First-principles data

[r2SCAN+rVV10] monoclinic AgNi2Sn4 (space group C2/m): density of states within about 0.4 eV of the Fermi energy = 0.339 states/eV per atom
[HSE06] CoPt2Rh6, (100)-oriented film, ~11 Å thick, indexed on the ordered crystal's axes, outermost Rh replaced by Ru (remark: doubtful): E_vac − EF = 4.34 eV